PBEsol+SOC predicts that Ti₂ZrVGe₂ (P-4m2) has a D(E) averaged from about 0.2 eV below to about 0.2 eV above EF of 0.901 states/eV per atom.

GAM gives ScCuSe₂ (P-42₁m) (same cell size and shape as ScCuS₂) (remark: doubtful) a static dielectric constant κ of 24.1.

optPBE-vdW gives InGa₃BSb₅ (R3m) a calculated band gap of 0.00 eV.

hybrid DFT (HSE06) gives CdHg3ZnS5 (R3m) (at 1.5 GPa) a calculated band gap of 0.96 eV.